elementary step SiH2Cl2(ads) → SiH2Cl(ads) + Cl(ads) on CO-precovered (5.7 nm⁻²) δ-Ni2Si(100) with Ni termination, indexed in the b < a < c setting, cell cross-section 1.05 nm^2 by harmonic transition-state theory on RPBE//rev-vdW-DF2 (remark: the barrier may be too high, as the path starts above the reactants' lowest state; the saddle has no imaginary mode on a rigid slab; the layer rearranges into a higher form than its reference, and a lower one may exist; the barrier may be too low, as DFT didn't follow the whole path) → log10 of the reactive sticking coefficient at 300 °C, neglecting site blocking by the layer -14.0